Compound, Symmetry, Method, Result
tetragonal Fr2K2OI2, I4/mmm, r2SCAN with spin–orbit coupling, spin-splitting energy ΔE (VB) 0.00 meV; spin-splitting parameter α of the valence band 0.00 eV Å; SOC-induced conduction-band spin splitting 0.00 meV; spin-splitting coefficient α for conduction electrons 0.00 eV Å
orthorhombic Rb5AsS4Cl2, Amm2, r2SCAN with spin–orbit coupling, spin-splitting energy ΔE (VB) 2 meV; SOC-induced conduction-band spin splitting 0.00 meV
orthorhombic Rb2Ni2PdS4, Fmmm, r2SCAN with spin–orbit coupling, spin-splitting energy ΔE (VB) 0.00 meV; spin-splitting parameter α of the valence band 0.00 eV Å; SOC-induced conduction-band spin splitting 0.00 meV; spin-splitting coefficient α for conduction electrons 0.00 eV Å
tetragonal Fr2PoBr4Cl2, I4/mmm, r2SCAN with spin–orbit coupling, spin-splitting energy ΔE (VB) 0.00 meV; spin-splitting parameter α of the valence band 0.00 eV Å; SOC-induced conduction-band spin splitting 0.00 meV; spin-splitting coefficient α for conduction electrons 0.00 eV Å
tetragonal Tl2TiBr2F4, I4/mmm, r2SCAN with spin–orbit coupling, spin-splitting energy ΔE (VB) 0.00 meV; spin-splitting parameter α of the valence band 0.00 eV Å; SOC-induced conduction-band spin splitting 0.00 meV; spin-splitting coefficient α for conduction electrons 0.00 eV Å
C6H4BrHgNO2, C2/c, r2SCAN with spin–orbit coupling, spin-splitting energy ΔE (VB) 0.00 meV; spin-splitting parameter α of the valence band 0.00 eV Å; SOC-induced conduction-band spin splitting 0.00 meV; spin-splitting coefficient α for conduction electrons 0.00 eV Å
tetragonal K2BiAlTe4, I-42m, r2SCAN with spin–orbit coupling, spin-splitting energy ΔE (VB) 4 meV; SOC-induced conduction-band spin splitting 180 meV
rhombohedral Al3RhS6, R-3, r2SCAN with spin–orbit coupling, spin-splitting energy ΔE (VB) 0.00 meV; spin-splitting parameter α of the valence band 0.00 eV Å; SOC-induced conduction-band spin splitting 0.00 meV; spin-splitting coefficient α for conduction electrons 0.00 eV Å
rhombohedral Cs5AgAs2, R-3m, r2SCAN with spin–orbit coupling, spin-splitting energy ΔE (VB) 0.00 meV; spin-splitting parameter α of the valence band 0.00 eV Å; SOC-induced conduction-band spin splitting 0.00 meV; spin-splitting coefficient α for conduction electrons 0.00 eV Å
C9H3N3, P21, r2SCAN with spin–orbit coupling, spin-splitting energy ΔE (VB) 0.00 meV; SOC-induced conduction-band spin splitting 0.00 meV
monoclinic C4H10Cl2NOP, P21/c, r2SCAN with spin–orbit coupling, spin-splitting energy ΔE (VB) 0.00 meV; spin-splitting parameter α of the valence band 0.00 eV Å; SOC-induced conduction-band spin splitting 0.00 meV; spin-splitting coefficient α for conduction electrons 0.00 eV Å
triclinic C12H7F4I2NO, P-1, r2SCAN with spin–orbit coupling, spin-splitting energy ΔE (VB) 0.00 meV; spin-splitting parameter α of the valence band 0.00 eV Å; SOC-induced conduction-band spin splitting 0.00 meV; spin-splitting coefficient α for conduction electrons 0.00 eV Å